First-principles data

[HSE06] rutile titania, Os atom occupying a Ti lattice site, charge +1, spin 3/2, about D2h symmetry, nucleus: Ti with 6 O at 1.93 to 2.00 Å, 3.59 Å from the atom with the most spin, mean of 4 alike (remark: hardly checked against measurements for such a metal): ⁴⁷Ti isotropic hyperfine coupling constant = -0.91 MHz, A_dip(⁴⁷Ti) (A∥ = A_iso + 2A_dip) = -0.20 MHz